- gas-phase ion-pair formation e⁻ + SiCl3(NEt2) → SiCl3⁻ + NEt2⁺ (rearranged) + e⁻: r2SCAN-D4//ωB97X-D3(BJ) (remark: not checked against measurements) reaction threshold energy from thermochemistry at 0 K 6.33 eV
- the gas-phase dissociative electron attachment e⁻ + CCl2I → CClI⁻ + Cl: CCSD(T)//ωB97X-D3(BJ) (remark: not checked against measurements) reaction threshold energy from thermochemistry at 0 K 0.97 eV
- the gas-phase dissociative electron attachment e⁻ + P(SH) → P⁻ + SH: ωB97M-V//ωB97X-D3(BJ) (remark: not checked against measurements; a ground state's spin is unsure) reaction threshold energy from thermochemistry at 0 K 2.01 eV
- gas-phase dissociative electron attachment e⁻ + SnH2(PMe3) → SnH2⁻ + PMe3: r2SCAN-D4//ωB97X-D3(BJ) (remark: not checked against measurements) reaction threshold energy from thermochemistry at 0 K -0.02 eV
- gas-phase dissociative electron attachment e⁻ + ZrCl(NMe2) → ZrCl⁻ + NMe2: CCSD(T)//ωB97X-D3(BJ) (remark: not checked against measurements; a ground state's spin is unsure) reaction threshold energy from thermochemistry at 0 K 2.93 eV
- gas-phase DEA channel Ge(SiCl$_{3}$)Cl$_{3}$ + e⁻ → GeCl$_{3}$⁻ + SiCl$_{3}$: PBE0-D3(BJ)//ωB97X-D3(BJ) (remark: not checked against measurements) reaction threshold energy from thermochemistry at 0 K -0.91 eV
- dissociative electron ionisation of an isolated W(CO)$_{2}$(NO) molecule into W(CO)(NO)⁺, neutral CO and 2 outgoing electrons: PBE0-D3(BJ)//ωB97X-D3(BJ) (remark: not checked against measurements; a ground state's spin is unsure) reaction threshold energy from thermochemistry at 0 K 9.59 eV
- gas-phase dissociative ionization e⁻ + Ge(allyl)Cl3 → GeCl3 + allyl⁺ + 2 e⁻: ωB97M-V//ωB97X-D3(BJ) (remark: not checked against measurements) reaction threshold energy from thermochemistry at 0 K 10.67 eV
- gas-phase DEA channel ZrCl$_{4}$(OH$_{2}$) + e⁻ → ZrCl$_{4}$⁻ + H$_{2}$O: PBE0-D3(BJ)//ωB97X-D3(BJ) (remark: not checked against measurements) reaction threshold energy from thermochemistry at 0 K -1.00 eV
- gas-phase dissociative ionization e⁻ + BCl2(NHMe) → BCl(NHMe)⁺ + Cl + 2 e⁻: B2GP-PLYP-D3(BJ)//ωB97X-D3(BJ) (remark: not checked against measurements) reaction threshold energy from thermochemistry at 0 K 11.68 eV
- the gas-phase dissociative ionization e⁻ + GeMeI → GeI⁺ + CH3 + 2 e⁻: PBE0-D3(BJ)//ωB97X-D3(BJ) (remark: not checked against measurements) reaction threshold energy from thermochemistry at 0 K 9.82 eV
- the gas-phase dissociative ionization e⁻ + TiCl(NH2)2 → Ti(NH2)2⁺ + Cl + 2 e⁻: CCSD(T)//ωB97X-D3(BJ) (remark: not checked against measurements) reaction threshold energy from thermochemistry at 0 K 11.54 eV
- gas-phase DEA channel Sr(OH)$_{2}$ + e⁻ → Sr(OH)⁻ + OH: r2SCAN-D4//ωB97X-D3(BJ) (remark: not checked against measurements) reaction threshold energy from thermochemistry at 0 K 3.70 eV
- gas-phase dissociative electron attachment e⁻ + Ga(iPr)3 → Ga(iPr)2⁻ + iPr: B2GP-PLYP-D3(BJ)//ωB97X-D3(BJ) (remark: not checked against measurements) reaction threshold energy from thermochemistry at 0 K 1.69 eV
- the gas-phase dissociative ionization e⁻ + ReO2Br → ReO2 + Br⁺ + 2 e⁻: B2GP-PLYP-D3(BJ)//ωB97X-D3(BJ) (remark: not checked against measurements) reaction threshold energy from thermochemistry at 0 K 16.05 eV
- the gas-phase dissociative ionization e⁻ + LaMeCl2 → LaCl2 + CH3⁺ + 2 e⁻: B2GP-PLYP-D3(BJ)//ωB97X-D3(BJ) (remark: not checked against measurements) reaction threshold energy from thermochemistry at 0 K 12.43 eV
- gas-phase dissociative ionization e⁻ + PHMe → PH⁺ + CH3 + 2 e⁻: r2SCAN-D4//ωB97X-D3(BJ) (remark: not checked against measurements) reaction threshold energy from thermochemistry at 0 K 13.10 eV
- the gas-phase dissociative ionization e⁻ + MgHCl → MgCl⁺ + H + 2 e⁻: ωB97M-V//ωB97X-D3(BJ) (remark: not checked against measurements) reaction threshold energy from thermochemistry at 0 K 10.67 eV
- gas-phase ion-pair formation e⁻ + IrCp(CO)(NMe3) → IrCp(NMe3)⁻ (rearranged) + CO⁺ + e⁻: r2SCAN-D4//ωB97X-D3(BJ) (remark: not checked against measurements) reaction threshold energy from thermochemistry at 0 K 16.68 eV
- electron-impact fragmentation of MoSCl$_{2}$ gas into the cation MoSCl⁺ and the atomic anion Cl⁻: PBE0-D3(BJ)//ωB97X-D3(BJ) (remark: not checked against measurements) reaction threshold energy from thermochemistry at 0 K 8.87 eV
- gas-phase dissociative electron attachment e⁻ + RhCp(NH3) → RhCp⁻ + NH3: r2SCAN-D4//ωB97X-D3(BJ) (remark: not checked against measurements) reaction threshold energy from thermochemistry at 0 K 0.39 eV
- the gas-phase ion-pair formation e⁻ + GeCl2(NH2) → GeCl2⁺ + NH2⁻ + e⁻: PBE0-D3(BJ)//ωB97X-D3(BJ) (remark: not checked against measurements) reaction threshold energy from thermochemistry at 0 K 11.14 eV
- the gas-phase dissociative electron attachment e⁻ + Si2HCl5 → SiHCl2SiCl2 + Cl⁻, parent molecule: pentachlorodisilane: B2GP-PLYP-D3(BJ)//ωB97X-D3(BJ) (remark: not checked against measurements) reaction threshold energy from thermochemistry at 0 K 1.01 eV
- the gas-phase dissociative electron attachment e⁻ + Ti(SiMe3)Cl3 → TiCl3 + SiMe3⁻: ωB97M-V//ωB97X-D3(BJ) (remark: not checked against measurements) reaction threshold energy from thermochemistry at 0 K 0.97 eV
- gas-phase dissociative ionization e⁻ + MoCl3(NCMe) → MoCl2(NCMe) + Cl⁺ + 2 e⁻, NCMe: acetonitrile: B2GP-PLYP-D3(BJ)//ωB97X-D3(BJ) (remark: not checked against measurements) reaction threshold energy from thermochemistry at 0 K 15.84 eV
- S⁺ + Ge + 2e⁻ channel in the electron ionization of gas-phase GeS: CCSD(T)//ωB97X-D3(BJ) (remark: not checked against measurements; an atom's spin-orbit lowering may be too small) reaction threshold energy from thermochemistry at 0 K 15.83 eV
- gas-phase dissociative electron attachment e⁻ + Mo(iPr)F5 → MoF5 + iPr⁻: PBE0-D3(BJ)//ωB97X-D3(BJ) (remark: not checked against measurements) reaction threshold energy from thermochemistry at 0 K 1.40 eV
- dissociative electron attachment to gas-phase PHBr yielding H⁻ and PBr: r2SCAN-D4//ωB97X-D3(BJ) (remark: not checked against measurements) reaction threshold energy from thermochemistry at 0 K 2.31 eV
- gas-phase dissociative ionization e⁻ + AlCl(OSiMe3) → AlCl + OSiMe3⁺ (rearranged) + 2 e⁻: CCSD(T)//ωB97X-D3(BJ) (remark: not checked against measurements) reaction threshold energy from thermochemistry at 0 K 9.75 eV
- gas-phase dissociative electron attachment e⁻ + SiH3(SiMe3) → SiH2(SiMe3)⁻ + H: CCSD(T)//ωB97X-D3(BJ) (remark: not checked against measurements) reaction threshold energy from thermochemistry at 0 K 2.14 eV
- gas-phase dissociative electron attachment e⁻ + WCl5(SMe) → WCl5⁻ + SMe: ωB97M-V//ωB97X-D3(BJ) (remark: not checked against measurements; far from the other functionals) reaction threshold energy from thermochemistry at 0 K -2.44 eV
- gas-phase dissociative ionization e⁻ + TiCpH → TiH⁺ + Cp + 2 e⁻: PBE0-D3(BJ)//ωB97X-D3(BJ) (remark: not checked against measurements) reaction threshold energy from thermochemistry at 0 K 10.96 eV